Calculated properties

According to PET-OMat-S (machine-learned potential), Fe2PtPd3Ni2 (Amm2) (+3.6% uniaxial strain along [010], other dimensions held) has an energy relative to the unstrained cell of 12.40 meV/atom and a uniaxial stress, positive in tension of 8.029 GPa.

According to PET-MAD-S 1.6 (machine-learned potential), tetragonal WSi2 (I4/mmm) (-1.2% uniaxial strain along [001]) has an energy relative to the unstrained cell of 2.897 meV/atom and a uniaxial stress, positive in tension of -5.764 GPa.

According to PBE+D3(BJ), WMoS₃Te (P3m1, trigonal) (+1.6% biaxial strain in the (0001) plane) has an energy relative to the unstrained cell of 7.214 meV/atom and a mean in-plane stress, positive in tension of 3.854 GPa.

According to DFT-PBE, MgZn₂O₃ (I4̄m2, tetragonal) (+0.5% biaxial strain in the (100) plane) has an energy relative to the unstrained cell of 0.424 meV/atom and a mean in-plane stress, positive in tension of 1.079 GPa.

According to Stillinger-Weber (force field), CdZnS2 (P3m1) (+2.4% biaxial strain in the (0001) plane, other dimensions held) has an energy relative to the unstrained cell of 14.73 meV/atom and a mean in-plane stress, positive in tension of 4.253 GPa.

According to optB88-vdW, InTaAs₂Cl₂ (Pm, monoclinic) (-1.6% biaxial strain in the (001) plane) has an energy relative to the unstrained cell of 2.403 meV/atom and a mean in-plane stress, positive in tension of -0.923 GPa.

According to PET-OMat-S (machine-learned potential), NiZnSn2 (P-3m1) (-1.5% biaxial strain in the (11-20) plane, other dimensions held) has an energy relative to the unstrained cell of 5.102 meV/atom and a mean in-plane stress, positive in tension of -2.861 GPa.

According to PET-MAD-S 1.6 (machine-learned potential), titania (TiO₂) (P3₂21, trigonal) (-0.8% uniaxial strain along [1-100]) has an energy relative to the unstrained cell of 0.185 meV/atom and a uniaxial stress, positive in tension of -0.372 GPa.

According to BKS (force field), low quartz (silicon dioxide) (+2.25% uniaxial strain along [0001], other dimensions held) has an energy relative to the unstrained cell of 2.064 meV/atom and a uniaxial stress, positive in tension of 2.255 GPa.

According to MACE-MPA-0 (machine-learned potential), InGa₂As₂Sb (P3m1, trigonal) (+2.4% uniaxial strain along [1-100], other dimensions held) has an energy relative to the unstrained cell of 3.622 meV/atom and a uniaxial stress, positive in tension of 1.725 GPa.

At the BLYP level, L11 PtCu (R-3m) (-1% biaxial strain in the (0001) plane) (remark: doubtful) shows an energy relative to the unstrained cell of 2.631 meV/atom.

At the PET-MAD-S 1.6 (machine-learned potential) level, Sn₃GeO₈ (I4̄2m, tetragonal) (+1.2% biaxial strain in the (001) plane) shows an energy relative to the unstrained cell of 4.361 meV/atom and a mean in-plane stress, positive in tension of 5.304 GPa.

At the DFT-PBE level, Zn₄SSe₂Te (I4̄, tetragonal) (+1.5% uniaxial strain along [100]) shows an energy relative to the unstrained cell of 0.750 meV/atom and a uniaxial stress, positive in tension of 0.722 GPa.

At the DFT-PBEsol level, AlGaMgO₄ (R3m, rhombohedral) (+1.2% biaxial strain in the (11-20) plane) shows an energy relative to the unstrained cell of 2.035 meV/atom and a mean in-plane stress, positive in tension of 2.812 GPa.

At the rigid-ion Morse (force field) level, SnGeSi₂O₈ (P2/m, monoclinic) (+0.75% biaxial strain in the (001) plane) shows an energy relative to the unstrained cell of 1.487 meV/atom and a mean in-plane stress, positive in tension of 3.383 GPa.

At the DFT-PBEsol level, Cd₂SeTe (P4̄m2, tetragonal) (-1.6% biaxial strain in the (001) plane) shows an energy relative to the unstrained cell of 2.357 meV/atom and a mean in-plane stress, positive in tension of -0.702 GPa.

At the CHGNet 0.3.0 (machine-learned potential) level, Ge3Si5 (P3m1) (+1.12% shear strain between [1-100] and [0001]) shows an energy relative to the unstrained cell of 0.099 meV/atom and a shear stress of 0.125 GPa.

According to SevenNet-0 (machine-learned potential), L10 iron platinum (P4/mmm, tetragonal) (+1% biaxial strain in the (001) plane, other dimensions held) has an energy relative to the unstrained cell of 3.324 meV/atom and a mean in-plane stress, positive in tension of 3.821 GPa.

At the DFT-PBEsol level, TaNbN₂ (Imm2, orthorhombic) (+2.4% biaxial strain in the (001) plane, other dimensions held) shows an energy relative to the unstrained cell of 31.45 meV/atom and a mean in-plane stress, positive in tension of 19.03 GPa.

At the DFT-r2SCAN level, Ta₃VO₁₀ (Amm2, orthorhombic) (+1.6% biaxial strain in the (001) plane, other dimensions held) (remark: doubtful) shows an energy relative to the unstrained cell of 5.445 meV/atom.

According to PET-OMat-S (machine-learned potential), SnGeSi₄O₁₂ (C2, monoclinic) (+2% biaxial strain in the (001) plane, other dimensions held) has an energy relative to the unstrained cell of 3.280 meV/atom and a mean in-plane stress, positive in tension of 1.796 GPa.

According to DFT-PBEsol, an isolated sheet of lead(II) bromide (PbBr₂) (+4.8% biaxial strain in its plane) has an energy relative to the unstrained cell of 13.94 meV/atom and a mean in-plane stress, positive in tension of 0.818 N/m.

According to DFT-PBE, titanium orthosilicate (TiSiO₄) (P2, monoclinic) (+1% biaxial strain in the (010) plane) has an energy relative to the unstrained cell of 0.457 meV/atom and a mean in-plane stress, positive in tension of 0.802 GPa.

According to Stillinger-Weber (force field), Cd2Hg2S2TeSe (Pm) (+0.8% uniaxial strain along [001]) has an energy relative to the unstrained cell of 0.379 meV/atom and a uniaxial stress, positive in tension of 0.546 GPa.

At the PET-OMat-S (machine-learned potential) level, rock-salt scandium mononitride (Fm3̄m, cubic) (-2.4% uniaxial strain along [110]) shows an energy relative to the unstrained cell of 8.085 meV/atom and a uniaxial stress, positive in tension of -9.490 GPa.

At the SevenNet-0 (machine-learned potential) level, Pb3CdS4 (R-3m) (+3% biaxial strain in the (0001) plane) shows an energy relative to the unstrained cell of 9.773 meV/atom and a mean in-plane stress, positive in tension of 2.019 GPa.

At the DFT-PBE level, BaAg₂Pb (R3̄m, rhombohedral) (-2% uniaxial strain along [0001]) (remark: doubtful) shows an energy relative to the unstrained cell of 1.306 meV/atom.

According to CHGNet 0.3.0 (machine-learned potential), Sr₂HfTiO₆ (P4/mmm, tetragonal) (-0.5% biaxial strain in the (100) plane) has an energy relative to the unstrained cell of 0.651 meV/atom and a mean in-plane stress, positive in tension of -1.594 GPa.

At the DFT-PBE level, příbramite (copper antimony diselenide) (Pnma, orthorhombic) (-2% biaxial strain in the (010) plane) shows an energy relative to the unstrained cell of 4.692 meV/atom and a mean in-plane stress, positive in tension of -1.519 GPa.

According to MACE-MPA-0 (machine-learned potential), nickel(II) carbonate (NiCO₃) (R3̄c, rhombohedral) (+1.5% shear strain between [11-20] and [1-100]) has an energy relative to the unstrained cell of 0.563 meV/atom and a shear stress of 1.312 GPa.

According to MACE-MPA-0 (machine-learned potential), NaLiCu2Se2 (P4mm) (+3% uniaxial strain along [001], other dimensions held) has an energy relative to the unstrained cell of 1.168 meV/atom and a uniaxial stress, positive in tension of 0.593 GPa.

At the rev-vdW-DF2 level, Al2CTe (R3m) (+4.5% shear strain between [1-100] and [0001]) shows an energy relative to the unstrained cell of 2.650 meV/atom and a shear stress of 0.931 GPa.